Within r²SCAN+rVV10, the reaction Ca-O + H2 → Ca-H + H-O of one molecule with one Ca-O bond in amorphous CaMgSi2O6 (at one 2.45 Å bond picked for a low product, with the attacked Ca bonded to 5 O, and the leaving O to 1 Si, 1 Mg and 1 Ca at angles of 98° and 137° to the bond) (remark: a learned potential made the glass; other bonds change too) is found to have a ZPE correction to the energy of the unreacted molecule next to the bond (relative to the free gas and bare glass) of 0.15 eV, a zero-point correction to ETS, with the free gas and the empty glass as reference of 0.18 eV and a ΔZPE of reaction (vs. free molecule + bare glass) of 0.22 eV.
The reaction Ga-O + H2 → Ga-H + H-O of one molecule with one Ga-O bond in vitreous Ga2O3 (one typical bond, r = 1.84 Å, θ(Ga–O–Ga) = 99°/129° to it, nearest neighbors of attacked Ga: 5 O, of leaving O: 3 Ga) was studied in r²SCAN+rVV10 (remark: a learned potential made the glass), where its ZPE correction to the energy of the unreacted molecule next to the bond (relative to the free gas and bare glass) equals 0.10 eV.
Within r²SCAN+rVV10, the reaction In-O + NH3 → In-NH2 + H-O of one molecule with one In-O bond in vitreous InGaZnO4 (one typical reaction site, bond length 2.19 Å, first shell of the attacked In: 6 O, of the leaving O: 4 In at 108°, 112° and 139° to the bond) (remark: a learned potential made the glass) is found to have a ZPE correction to the energy of the unreacted molecule next to the bond (relative to the free gas and bare glass) of 0.16 eV.
The reaction Nb-O + NH3 → Nb-NH2 + H-O of one molecule with one Nb-O bond in vitreous Nb2O5 (for one 1.84 Å Nb–O bond chosen for its low-energy transition state, attacked Nb coordinated by 5 O, leaving O by 2 Nb, Nb–O–Nb angle 132°) was studied in r²SCAN+rVV10 (remark: a learned potential made the glass; other bonds change too), where its ZPE correction to the energy of the unreacted molecule next to the bond (relative to the free gas and bare glass) equals 0.14 eV, its zero-point correction to ETS, with the free gas and the empty glass as reference equals -0.01 eV and its ΔZPE of reaction (vs. free molecule + bare glass) equals 0.13 eV.
The reaction Si-N + HBr → Si-Br + H-N of one molecule with one Si-N bond in vitreous Hf2Si2O5N2 (at one 1.78 Å bond picked for a low product and as typical, with the attacked Si bonded to 3 O and 1 N, and the leaving N to 3 Si at angles of 116° and 120° to the bond) was studied in r²SCAN+rVV10 (remark: a learned potential made the glass; other bonds change too), where its ZPE correction to the energy of the unreacted molecule next to the bond (relative to the free gas and bare glass) equals 0.07 eV.
The reaction Ge-S + HBr → Ge-Br + H-S of one molecule with one Ge-S bond in vitreous GeS2 (for one 2.21 Å Ge–S bond chosen for its low-energy transition state, attacked Ge coordinated by 4 S, leaving S by 2 Ge, Ge–S–Ge angle 99°) was studied in r²SCAN+rVV10 (remark: a learned potential made the glass), where its ZPE correction to the energy of the unreacted molecule next to the bond (relative to the free gas and bare glass) equals 0.03 eV.
Within r²SCAN+rVV10, the reaction Si-H + HCl → Si-Cl + H2 of one molecule with one Si-H bond in a-Si:H with 10 at.% H (H12Si108 model) (at a single 1.49 Å bond chosen to give a low transition state, with the attacked Si bonded to H at 1.49, Si at 2.34, Si at 2.36 and Si at 2.37 Å and the departing H bonded to 1 Si) (remark: a learned potential made the glass; some cells of the glass have a lower form) is found to have a ZPE correction to the energy of the unreacted molecule next to the bond (relative to the free gas and bare glass) of 0.03 eV and a ΔE_ZPE for the reaction of the free gas with the empty glass, with the by-product removed to the gas phase of -0.08 eV.